Calculated properties

CaIn2 (space group P63/mmc), +4.5% biaxial strain in the (11-20) plane | DFT (r2SCAN) | unit-cell edge length a 5.042 Å | lattice parameter c 8.163 Å | theoretical density 5.165 g/cc | mean nearest-neighbour (NN) spacing 3.061 Å | minimum distance from Ca to its nearest neighbors 3.283 Å | maximum first-shell bond length around calcium 4.085 Å; vs experiment: unstrained CaIn2 (CaIn2 type, P63/mmc): a = 4.9, c = 7.75 Å
WIr (space group Cmmm), +4.5% shear strain between [001] and [100] | DFT (r2SCAN) | density of states within about 0.2 eV of the Fermi energy 0.697 states/eV per atom | ⟨v_F⟩ 4.121 10⁵ m/s | total energy per atom referenced to zero strain 16.87 meV atom⁻¹ | shearing stress 7.899 GPa
SnZr2Se3Te2S (space group Cm) | r²SCAN+D3(BJ) | calculated energy band gap 0.00 eV
CsRbPtH4 (space group I-4m2), +1% uniaxial strain along [100] | rVV10 | calculated energy band gap 2.18 eV
WSSe (space group R3m) | rev-vdW-DF2 | volume 19.2 Å3/atom
chalcopyrite CuAlSe2, -1% strain applied along the [001] axis | DFT (r2SCAN) | electron effective mass 0.15 m0
MoFe8 intermetallic (space group I4/mmm) | DFT (r2SCAN) (remark: doubtful) | net magnetic moment μ 1.96 μB per atom
In5C3N (space group P6_3mc) | DFT-LDA | volume 15.9 Å3/atom
Nb7Ti intermetallic (space group I4/mmm) | HSEsol (remark: doubtful: the k-mesh, or the interpolation on it, may be too coarse) | G_VRH 23.39 GPa | Hill Young's modulus E_H 67.25 GPa | second-order elastic constant C11 213.2 GPa | second-order elastic constant C12 178.3 GPa | second-order elastic constant C44 9.69 GPa
C3H5I5NNb (space group Pna2_1) | r²SCAN+rVV10 | direction-averaged hole mass m_h (harmonic mean) 3.337 m0
Ca3In (space group Cmcm) | DFT (r2SCAN) | theoretical density 2.689 g/cc | mean nearest-neighbour (NN) spacing 3.288 Å | unit-cell edge length a 4.083 Å | b lattice parameter 13.71 Å | lattice parameter c 10.37 Å | ⟨d_NN⟩ (In site, 8-fold coordination) 3.329 Å
lanthanum silicide La3Si2 (space group P4/mbm) | DFT (PBEsol) | volume 26.8 Å3/atom